Calculated properties

r²SCAN predicts that monoclinic Sc2B2O4SeS (space group Cm, No. 8) (on the lattice of Y2B2O4SeS) (remark: without LO-TO splitting) has a highest-frequency Γ mode without LO–TO splitting of 1466 1/cm.
r²SCAN gives tetragonal LaSc2Ga3 (space group P4/mmm, No. 123) (+1.6% biaxial strain in the (001) plane, other dimensions held) a density of electronic states g(E) within roughly 0.2 eV on either side of the Fermi level of 0.473 states/eV per atom, an E_strained − E_unstrained of 5.282 meV/atom and a mean in-plane stress σ∥ (positive = tensile) of 2.378 GPa.